Simulation summary

With r2SCAN+rVV10, we obtain for a loss peak (mostly the O-H stretch of hydrogen-bonded OH bonded to two Hf) in the infrared difference spectrum (after less before, reacting groups only, field normal to the surface, 20 cm-1 line width) of the step OH* + EtSH → SEt* + H2O on (1̄11) facet of monoclinic HfO₂ hydroxylated to 2.3 terminal and 2.3 bridging OH sites per nm² (cell area 1.3 nm²) (remark: not checked against measurements; the product may have lower forms) an infrared (IR) absorption intensity lost per simulation cell, as for one line of the same height of 71 km/mol.
With r2SCAN+rVV10, we obtain for a loss peak (mostly the bend of OH bonded to Hf and Si) in the infrared difference spectrum (after less before, reacting groups only, field normal to the surface, 20 cm-1 line width) of the step O-HfCl3* + N2H4 → O-HfCl2(NHNH2)* + HCl (earlier: HfCl4 binds at O-H and loses Cl as HCl) on hydroxylated (101) face of α-cristobalite SiO₂ with 4.9 OH nm⁻² present as single silanols (cell area 1.6 nm²) (remark: not checked against measurements; the product may have lower forms) an infrared (IR) absorption intensity lost per simulation cell, as for one line of the same height of 130 km/mol.
With r2SCAN+rVV10, we obtain for a loss peak (mostly the Ge-H stretch of GeH bonded to three Ge) in the infrared difference spectrum (after less before, reacting groups only, field normal to the surface, 20 cm-1 line width) of the step Ge-H* + Hf(NEtMe)4 → Ge-Hf(NEtMe)3* + HNEtMe on (2×1)-reconstructed Ge(100) surface with each dimer atom capped by a single H (cell area 1.3 nm²) (remark: not checked against measurements; this method's intensities are noisy on Si and Ge, and weak ones by twofold or more; the product may have lower forms) an infrared (IR) absorption intensity lost per simulation cell, as for one line of the same height of 120 km/mol.
Calculations on a loss peak (mostly the Si-H stretch of SiH bonded to three Si) in the infrared difference spectrum (after less before, reacting groups only, field normal to the surface, 20 cm-1 line width) of the step BH3(g) + H* → BH2* + H2(g) (at a surface Ge atom next to Si) on Si(001)-(2×1):H surface (cell area 2.4 nm²) with r2SCAN+rVV10 (remark: not checked against measurements; this method's intensities are noisy on Si and Ge, and weak ones by twofold or more; the product may have lower forms) yield an infrared (IR) absorption intensity lost per simulation cell, as for one line of the same height of 17 km/mol.
Calculations on a loss peak (mostly the O-H stretch of OH bonded to three Mg) in the infrared difference spectrum (after less before, reacting groups only, field normal to the surface, 20 cm-1 line width) of the step O-H* + MoO2Cl2 → O-MoO2Cl* + HCl on hydroxylated MgO(111), with 13.1 bridging OH per nm² (cell area 0.9 nm²) with r2SCAN+rVV10 (remark: not checked against measurements; the product may have lower forms) yield an infrared (IR) absorption intensity lost per simulation cell, as for one line of the same height of 14 km/mol.
Calculations on a loss peak (mostly the Si-H stretch of SiH bonded to three Ge) in the infrared difference spectrum (after less before, reacting groups only, field normal to the surface, 20 cm-1 line width) of the step Si-H* + SiMe3(NMe2) → Si-SiMe3* + HNMe2 on Si₀.₅Ge₀.₅(100)-(2×1):H (one H bonded to each dimer atom) (cell area 1.2 nm²) with r2SCAN+rVV10 (remark: not checked against measurements; this method's intensities are noisy on Si and Ge, and weak ones by twofold or more; one random arrangement of the alloy; the product may have lower forms) yield an infrared (IR) absorption intensity lost per simulation cell, as for one line of the same height of 20 km/mol.
With r2SCAN+rVV10, we obtain for a loss peak (mostly the bend of NH bonded to two Si) in the infrared difference spectrum (after less before, reacting groups only, field normal to the surface, 20 cm-1 line width) of the step N-H* + SiH2I2 → N-SiH2I* + HI on β-Si3N4(0001) with 6.0 NH2 and 6.0 NH per nm² (1.5 nm² cell) (remark: not checked against measurements; the product may have lower forms) an infrared (IR) absorption intensity lost per simulation cell, as for one line of the same height of 10 km/mol.
With r2SCAN+rVV10, we obtain for a loss peak (mostly the O-H stretch of OH bonded to two Al; the lower in wavenumber of 2 such) in the infrared difference spectrum (after less before, reacting groups only, field normal to the surface, 20 cm-1 line width) of the step O-H* + SiMe3(NMe2) → O-SiMe3* + HNMe2 on hydroxylated α-Al2O3(0001), with 15.3 bridging OH per nm² (1.4 nm² cell) (remark: not checked against measurements; the product may have lower forms) an infrared (IR) absorption intensity lost per simulation cell, as for one line of the same height of 7.1 km/mol.
With r2SCAN+rVV10, we obtain for a loss peak (mostly the rock of CH3 bonded to N) in the infrared difference spectrum (after less before, reacting groups only, field normal to the surface, 20 cm-1 line width) of the step NMe2* + H* → HNMe2 (earlier: HNMe2 dissociates at a bond to H) on clean Ru(0001) surface (cell area 1.0 nm²) (remark: not checked against measurements; the product may have lower forms) an infrared (IR) absorption intensity lost per simulation cell, as for one line of the same height of 5.7 km/mol.
With r2SCAN+rVV10, we obtain for a loss peak (mostly the N-H stretch of weakly hydrogen-bonded NH bonded to three Al) in the infrared difference spectrum (after less before, reacting groups only, field normal to the surface, 20 cm-1 line width) of the step N-H* + Hf(NEtMe)4 → N-Hf(NEtMe)3* + HNEtMe on (101̄0) surface of AlN with one NH₂ group bonded to each outermost aluminum and one hydrogen atom to each outermost nitrogen (cell area 0.9 nm²) (remark: not checked against measurements; noisy force constants; the product may have lower forms) an infrared (IR) absorption intensity lost per simulation cell, as for one line of the same height of 16 km/mol.